Computed values

Within PBEsol on HSE06 geometries, the H-Ge pair (H_i–Ge_Si) in beta-silicon nitride (P6_3/m, no. 176) (charge 0, spin 1/2, about Cs symmetry, nucleus: Si with 4 N at 1.71 to 1.77 Å, 2.77 Å from the atom with the most spin, mean of 2 alike) (remark: this charge is never the stable one) is found to have a Voronoi spin population of the atom of 0.004 electrons.